Computed values

InGaAl2N4 (P-42m), Zn substituting for Al, 6.25% Zn by DFT (PBE) => unit-cell edge length a 4.609 angstrom, c lattice constant 4.595 angstrom, mean dopant–neighbour distance over the 4 closest atoms 2.063 angstrom, atomic volume change ΔΩ/Ω0 0.508 %
cubic NaTlGeF₆ (F4̄3m, cubic) by DFT (PBEsol) => unit-cell edge length a 8.289 angstrom, crystal density 4.829 g/cc, ⟨dNN⟩ 2.004 angstrom, minimum distance between any two atoms 1.825 angstrom